First-principles data

Task: estimate the PBEsol ΔSCF on r2SCAN+rVV10 geometries result for a Cl atom (in Cl3Si; bonded to Si; one of 2 alike) of reacted SiCl4 (split into Cl3Si (on Ir and O) and Cl (on Ir)) on Ir(111) with one fcc-bound O atom per four top-layer Ir atoms (2×2 periodicity) (0.98 nm⁻² coverage) (remark: not checked against measurements; other products may be lower).
Answer: core-level Cl 2p3/2 binding-energy shift (relative to Cl bonded to Si in gaseous SiCl4, after adding the adsorbate-free surface's work function) -1.62 eV